According to r²SCAN ΔSCF, the F–Si complex (F_O–Si_Hf) in monoclinic HfO₂ (charge -1, on the O site with 4 Hf at 2.14 to 2.25 Å, atom: F with 3 Hf at 2.17 to 2.27 Å, 3 O at 2.41 to 2.56 Å and 1 Si at 2.69 Å, part of the defect) (remark: such values missed their lab check, which had only other elements) has a F 1s BE shift referenced to the fluorine-on-oxygen defect with charge +1 of -0.94 eV, a F 1s initial-state CLS vs. F_O (q = +1) of -0.71 eV and a final-state contribution to the F 1s core-level shift relative to F on the O site in charge state +1 of -0.23 eV.

At the r²SCAN on r²SCAN+rVV10 geometries level, a Hf atom (bonded to 4 Br, and to O of the surface) of intact adsorbed HfBr4 on dehydrated amorphous SiO₂ with strained, exposed Si sites and 1.4 free OH/nm² (coverage 0.69 per nm²) (remark: one small patch, and a learned potential made the glass; the surface is metastable, as it has a lower form; at best metastable, as a reacted form is lower) shows a ground-state partial charge on Hf from Bader analysis of 2.25 e, a final-state Bader charge of Hf, including the core-hole charge of 2.16 e and an increase in the adsorbate's Bader electron population with the core hole (an overestimate of the charge transfer) of 0.11.

According to HSE06, Hf-site Si in O-enriched W(110)/m-HfO₂(010)/W(110) (+5.6 O/nm²) (2.0 Å from the electrode's outer plane at interface 1, at a site bonded to 6 O, 9.4×10¹³ per cm²) (remark: one site in one model; includes another atom's leaving its site; includes a wider rearrangement of the stack; another form of the defect shifts it differently; only its sign was checked against measurements) has an electron barrier shift (positive for an increase in effective work function) of 0.33 eV.

At the r2SCAN level, an In atom (bonded to 6 O; 3.08 Å from the defect) at interstitial H (charge -1; as H on metal; nearest metals In at 2.0 Å, In at 2.1 Å, Zn at 2.4 Å, Zn at 2.6 Å and Zn at 2.7 Å) in a-InZnO (In:Zn = 1:3) (remark: not checked against measurements; a learned potential made the glass; usually not the lowest form at this charge; without the cell's charged background, about 0.2 eV higher per unit of positive charge; with the core hole its sign may differ) shows an In 1s binding energy shift in the initial-state approximation, relative to the In mean in the pristine film of -0.14 eV and a ΔE_B(In 1s, initial state) with respect to the same site in the defect-free cell of -0.01 eV.

According to PBEsol, a 5-atom Rh cluster on bare ZrN(100) (lowest form found, unreacted with the surface) (remark: the same calculation in r2SCAN+rVV10 missed its lab check) has an energy released per atom when isolated adatoms aggregate into the cluster (positive if exothermic) of 0.62 eV, an adatom detachment energy (one atom, final state an isolated adatom) of 1.31 eV, an excess energy per atom relative to the bulk metal of 0.82 eV, a mean adsorption energy per atom relative to free atoms (positive = exothermic) of 5.86 eV and a fragmentation energy into adsorbed clusters of 3 and 2 atoms of 1.26 eV.

At the r²SCAN with HSE06 band edges level, Cr incorporated on the Li sublattice (Cr_Li) in rhombohedral LiNbO₃ in R3c (remark: this method missed its lab check on levels) shows a zero-phonon energy for electron capture at a centre of charge +3 of 3.15 eV, a structural relaxation energy after a defect of charge +3 captures an electron of 0.98 eV, a mean phonon energy ħω for electron capture at q = +3 of 76 meV, a lower bound to the Huang-Rhys S factor for electron capture at a centre in charge state +3 of 13.0, a classical ΔE_b for nonradiative electron capture at charge +3 of 1.19 eV and an emission FWHM at 300 K for electron capture in charge state +3 of 0.68 eV.

At the r2SCAN level, an extra Ga atom in organosilicate glass (SiCOH), CH₂ bridge fraction 25% (charge +3, mean over cells' lowest sites) (remark: this method missed its lab check; the glass is a bond-switching model) shows a distance from Ga to its nearest neighbor of 2.01 angstrom.

At the r²SCAN+rVV10 level, AlMe3 adsorbed on W(110), with half a layer of O in threefold hollows (2×1) (coverage 0.88 per nm², reacted: split into AlC2H6 (on O) and CH3 (on W), 1 Al-C bond opened) (remark: not checked against measurements; counts from the monomer, though the vapour can be largely dimers; other products may be lower) shows a reaction energy for chemisorption from the gas, with reaction at the surface (negative = exothermic) of -2.45 eV.